Simulation summary

At the HSE06 on r²SCAN+rVV10 geometries level, Ca,Nb:HfO2, orthorhombic Pbcn, 3.12% Ca + 6.25% Nb on cation sites (fully relaxed, single Hf29Nb2CaO64 SQS) (remark: not checked against measurements) shows an energy relative to the polar o-phase (Pca2_1) of -7.2 meV per formula unit.
According to r2SCAN, Mg-doped m-Hf0.75Zr0.25O2 (P21/c), 3.12 cat% Mg, with 1.56% compensating O vacancies (fully relaxed, single Hf23Zr8MgO63 SQS) (remark: not checked against measurements) has an energy relative to the polar o-phase (Pca2_1) of -57.2 meV per formula unit.
At the r2SCAN level, La-doped antipolar Pbca HfO2 (La on 6.25% of cation sites, compensating vacancies on 1.56% of O sites) with the dopants filling adjacent cation planes normal to the polar-phase b axis one after another (variable-cell relaxation to zero stress, Hf30La2O63 supercell) (remark: not checked against measurements) shows an energy relative to the polar o-phase (Pca2_1) of -14.6 meV per formula unit.
According to HSE06 on r²SCAN+rVV10 geometries, monoclinic (P21/c) Hf0.5Zr0.5O2 with Sc on 6.25% of the cation sites and H on 3.12% of the anion sites (stress-free, one quasi-random Hf15Zr15Sc2O62H2 cell) (remark: not checked against measurements) has an energy relative to the polar o-phase (Pca2_1) of -71.1 meV per formula unit.
At the r2SCAN level, P42/nmc tetragonal Hf0.75Zr0.25O2, La on 12.5% of cation sites, compensating O vacancies on 3.12% of O sites (fully relaxed, single Hf21Zr7La4O62 SQS) (remark: the same calculation in r2SCAN+rVV10 missed its lab check; the tetragonal cell is distorted, and is tetragonal only on average; nearer to cubic than to tetragonal) shows an energy relative to the polar o-phase (Pca2_1) of -16.8 meV per formula unit.
At the HSE06 on r²SCAN+rVV10 geometries level, Sr+Mo co-substituted ZrO2 with the tetragonal P42/nmc structure (cation-site fractions: 6.25% Sr, 6.25% Mo) (fully relaxed, single Zr28Sr2Mo2O64 SQS) (remark: the same calculation in r2SCAN+rVV10 missed its lab check) shows an energy relative to the polar o-phase (Pca2_1) of -33.3 meV per formula unit.
According to r2SCAN, Y/W co-substituted HfO2 (monoclinic, P21/c) with cation fractions of 12.5% and 6.25%, respectively (fully relaxed, single Hf26Y4W2O64 SQS) (remark: not checked against measurements) has an energy relative to the polar o-phase (Pca2_1) of -49.6 meV per formula unit.
At the r²SCAN+rVV10 level, Ge-doped antipolar orthorhombic Pbca Hf0.25Zr0.75O2 with 3.12% of the cation sites occupied by Ge (fully relaxed, single Zr24Hf7GeO64 SQS) (remark: not checked against measurements) shows an energy relative to the polar o-phase (Pca2_1) of -0.6 meV per formula unit.
According to PBEsol, Sc+V co-substituted ZrO2 with the tetragonal P42/nmc structure (cation-site fractions: 6.25% Sc, 6.25% V) (fully relaxed, single Zr28Sc2V2O64 SQS) (remark: the same calculation in r2SCAN+rVV10 missed its lab check) has an energy relative to the polar o-phase (Pca2_1) of -16.1 meV per formula unit.
According to LDA, t-phase Hf0.25Zr0.75O2 (space group P42/nmc) with 3.12 cation% Si (fully relaxed, single Zr24Hf7SiO64 SQS) (remark: the same calculation in r2SCAN+rVV10 missed its lab check) has an energy relative to the polar o-phase (Pca2_1) of -17.9 meV per formula unit.
According to r2SCAN, Y/P co-substituted Hf0.5Zr0.5O2 (monoclinic, P21/c) with cation fractions of 6.25% and 6.25%, respectively (fully relaxed, single Hf14Zr14Y2P2O64 SQS) (remark: not checked against measurements) has an energy relative to the polar o-phase (Pca2_1) of -54.2 meV per formula unit.
At the r2SCAN level, tetragonal (P42/nmc) HfO2 with Al on 3.12% of the cation sites and P on 3.12% of the cation sites (stress-free, one quasi-random Hf30AlPO64 cell) (remark: the same calculation in r2SCAN+rVV10 missed its lab check; a more distorted form of the stress-free polar phase is lower; the tetragonal cell is distorted, and is tetragonal only on average) shows an energy relative to the polar o-phase (Pca2_1) of -18.5 meV per formula unit.
According to PBEsol, Sc/W co-substituted ZrO2 (monoclinic, P21/c) with cation fractions of 6.25% and 3.12%, respectively (fully relaxed, single Zr29Sc2WO64 SQS) (remark: not checked against measurements) has an energy relative to the polar o-phase (Pca2_1) of -51.7 meV per formula unit.